formula, symmetry, case, theory, remark, result
Cd2Zn2Te3Se, "C2, #5", conduction electrons, r²SCAN with spin–orbit coupling, -, largest ratio of power factor to scattering time at 300 K 1.2 ×10¹⁰ W/(m K² s); largest ratio of power factor to scattering time at 600 K 3.4 ×10¹⁰ W/(m K² s); largest ratio of power factor to scattering time at 900 K 6.5 ×10¹⁰ W/(m K² s)
chalcopyrite zinc germanium phosphide, -, -, DFT (r2SCAN), -, Δa/a0 in percent at a ΔV/V0 of 1% 0.34; percentage change in lattice constant c for a volume change of 1% 0.32
BaPb2IF5, "P4/nmm, #129", -, DFT (r2SCAN), -, formation energy per atom -2.84 eV atom⁻¹
Ba3Ge6O12N2, P-3, -, DFT (r2SCAN), -, rms thermal displacement of N atoms parallel to c at 298 K 0.121 Å; √⟨u_⊥c²⟩ of N at 298 K 0.078 Å
Ba2ZnTeO6, "Fm-3m, #225", hole carriers, HSE06 with spin–orbit coupling, -, Seebeck coefficient at 900 K and a carrier concentration of 1e+18 cm⁻³ 856 μV K⁻¹; Seebeck coefficient at 900 K and a carrier concentration of 1e+19 cm⁻³ 658 μV K⁻¹; Seebeck coefficient at 900 K and a carrier concentration of 1e+20 cm⁻³ 460 μV K⁻¹; Seebeck coefficient at 900 K and a carrier concentration of 1e+21 cm⁻³ 263 μV K⁻¹
tetragonal chalcocite (copper(I) sulfide), -, -, DFT (r2SCAN), signs depend on the cell's orientation, EO coefficient r41 0.34 pm/V
Zn2TiO4, P4322, -, DFT (r2SCAN), -, Kurtz–Perry effective second-harmonic generation coefficient dKP 0.00 pm/V; max. d_SHG (all polarizations parallel) 0.00 pm/V
LiMnFeO4, "Imma, #74", T/K = 600, r²SCAN+U, -, κL along a 9.7 W/mK; lattice thermal conductivity along [010] 7.5 W/mK; lattice thermal conductivity along the c axis 8.2 W/mK
Dy3ReO7, C2221, -, DFT (r2SCAN), -, max. phonon frequency 813 cm-1; highest Γ-point LO phonon wavenumber 813 cm-1; mean vibrational frequency 329 cm-1; ΘD from the first moment of the phonon DOS 631 K; largest gap in the phonon spectrum 30 cm-1; energy of zero-point lattice vibrations 61.1 meV atom⁻¹
Sr5N2S2, "C2/m, #12", -, hybrid DFT (HSE06), -, high-frequency relative permittivity 4.80; refractive index 2.19; birefringence 0.043; sub-gap reflectivity R 0.139; electronic contribution to the polarizability 29.8 Å³ per formula unit
LaAuS2, Pnnm, -, r²SCAN and r²SCAN+rVV10, -, high-frequency relative permittivity 6.91; ionic part of the relative permittivity 19.3; refractive index 2.63; birefringence 0.242; sub-gap reflectivity R 0.201; electronic contribution to the polarizability 16.0 Å³ per formula unit
CaB2S4, "Cccm, #66", hole carriers, r²SCAN with spin–orbit coupling, -, Seebeck coefficient at 300 K and a carrier concentration of 1e+18 cm⁻³ 563 μV K⁻¹; Seebeck coefficient at 300 K and a carrier concentration of 1e+19 cm⁻³ 367 μV K⁻¹; Seebeck coefficient at 300 K and a carrier concentration of 1e+20 cm⁻³ 185 μV K⁻¹; Seebeck coefficient at 300 K and a carrier concentration of 1e+21 cm⁻³ 53 μV K⁻¹